Calculated properties

| Compound | Space group | Case | Functional | Remark | Q_vac (equilibrium, from the most stable site) [eV] |
|---|---|---|---|---|---|
| cubic Ta | Im-3m, cubic | Cu solute | optB86b-vdW on r2SCAN geometries | the same calculation in r2SCAN missed its lab check on differences between solutes | 3.79 |
| Ru | P63/mmc | dissolved Mo | RPBE on r2SCAN geometries | the same calculation in r2SCAN missed its lab check on differences between solutes | 4.77 |
| cubic Rh | Fm-3m, cubic | Co solute | RPBE on r2SCAN geometries | the same calculation in r2SCAN missed its lab check on differences between solutes | 3.22 |
| cubic Mo | Im-3m, cubic | Rh solute | PBEsol on r2SCAN geometries | the same calculation in r2SCAN missed its lab check on differences between solutes | 3.67 |
| hexagonal Ti | P63/mmc, hexagonal | Si solute | RPBE on r2SCAN geometries | the same calculation in r2SCAN missed its lab check on differences between solutes | 3.06 |
| Re | P63/mmc | dissolved Co | RPBE on r2SCAN geometries | the same calculation in r2SCAN missed its lab check on differences between solutes | 4.90 |
| cubic Cu | Fm-3m, cubic | Si solute | optB86b-vdW on r2SCAN geometries | the same calculation in r2SCAN missed its lab check on differences between solutes | 1.64 |
| W | Im-3m | dissolved Ru | PBEsol on r2SCAN geometries | the same calculation in r2SCAN missed its lab check on differences between solutes | 4.58 |
| hexagonal Hf | P63/mmc, hexagonal | W solute | r2SCAN meta-GGA | this method missed its lab check on differences between solutes | 3.27 |
| cubic Ir | Fm-3m, cubic | Hf solute | RPBE on r2SCAN geometries | the same calculation in r2SCAN missed its lab check on differences between solutes | 3.80 |